First-principles data

formula, space group, case, experimental value, theory, remark, result
In₃Ga₅P₂As₆, R3m, -, -, r2SCANh+SOC, -, volume 24.0 Å³/atom
InGa₃PSb₃, P3m1, -2% uniaxial strain parallel to [1-100], -, PBEsol+D3(BJ), -, density of states within about 0.2 eV of the Fermi level 0.083 states/eV per atom
Zr₂InS, R3m, -, -, PET-MAD-S 1.6 (machine-learned potential), doubtful: it relaxed to a cell whose proportions differ from the given one's by over 8%, lowest optical phonon at the zone centre (negative if imaginary) 70.91 cm⁻¹
SnPbAuI₇, P1, -, -, DFT (PBEsol), without LO-TO splitting, top optical phonon 187 cm-1
ZnO (zinc oxide), -, -, "thermal conductivity = 60 W/(m K) (wurtzite, 300 K), thermal conductivity = 60 W/(m K) (wurtzite, in the basal plane), thermal conductivity = 54 W/(m K) (single crystal, along c, 300 K)", DFT (r2SCAN), -, lowest optical phonon at the zone centre (negative if imaginary) 92.09 cm⁻¹; mean lattice thermal conductivity at 300 K 50.01 W/(m K); lattice thermal conductivity across the c axis at 300 K 48.18 W/(m K); lattice thermal conductivity along the c axis at 300 K 53.67 W/(m K); mean lattice thermal conductivity at 300 K with a single isotope of each element 55.52 W/(m K)
La2CoRh2Ni, C2/m, -0.8% uniaxial strain along [010], -, DFT (PBEsol), without LO-TO splitting, top optical phonon 247 cm-1
ordered HgS₀.₇₅Se₀.₂₅, R3m, keeping the Cd₄S₃Se lattice, -, DFT (r2SCAN), -, mean distance to the nearest neighbour 2.556 Å; mean distance from the Hg site to its 4 nearest neighbours 2.574 Å
B₂NP, P-4m2, -2% uniaxial strain parallel to [001], -, DFT (r2SCAN), -, lattice constant a 2.914 Å; lattice constant c 4.053 Å; density 3.213 g/cm³; mean distance to the nearest neighbour 1.732 Å; shortest distance from B to its first shell of neighbours 1.684 Å; longest distance from B to its first shell of neighbours 1.877 Å